DFT results

Within DFT (r2SCAN), C on Mg's site in MgZn3Se4 (P-43m) (an ordered alloy) is found to have a C–Se nearest-neighbour bond length for charge +2 of 2.05 Å, a C displacement from the ideal lattice site, charge state +2 of 0.04 Å, a C–Se nearest-neighbour bond length for charge +1 of 1.97 Å, a C displacement from the ideal lattice site, charge state +1 of 0.53 Å, a C–Se nearest-neighbour bond length for charge 0 of 1.73 Å and a C displacement from the ideal lattice site, charge state 0 of 2.65 Å.